First-principles data

[LAK] intermetallic Ru₂CdAl₃ in Cmmm (remark: doubtful: it includes the strain energy of another functional's geometry): ΔE_f = -0.42 eV atom⁻¹
[MS2] strontium tin telluride (Sr₄SnTe₅) in R3̄m (remark: doubtful: it includes the strain energy of another functional's geometry): ΔE_f = -1.50 eV atom⁻¹
[TM] Na₂HgGeSSe₃ in Cm (remark: doubtful: it includes the strain energy of another functional's geometry): ΔE_f = -0.62 eV atom⁻¹
[PBEsol] CsTlCu₂BrCl₃ in P1: ΔE_f = -0.94 eV atom⁻¹
[LDA] intermetallic MnNi₄ in I4/m (remark: doubtful: it includes the strain energy of another functional's geometry): ΔE_f = 0.04 eV atom⁻¹
[PBEsol] cesium rubidium zinc phosphide (CsRbZn₂P₂) in P3̄m1: ΔE_f = -0.42 eV atom⁻¹
[PBEsol] KAuC2 in P4/mmm: ΔE_f = 0.27 eV atom⁻¹
[PBEsol] intermetallic SrPt₃In₂ in P6/mmm: ΔE_f = -0.65 eV atom⁻¹
[rev-vdW-DF2] intermetallic HfPt₂Ni in I4/mmm: ΔE_f = -0.90 eV atom⁻¹
[r2SCAN+rVV10] calcium manganese oxide (Ca₂MnO₃) in P3̄m1: ΔE_f = -2.81 eV atom⁻¹
[PET-OMat-S (machine-learned potential)] intermetallic VRh₂Ga in Fm3̄m: ΔE_f = -0.48 eV atom⁻¹
[r2SCAN] AgCuCdSnSe₃S in P1: ΔE_f = -0.44 eV atom⁻¹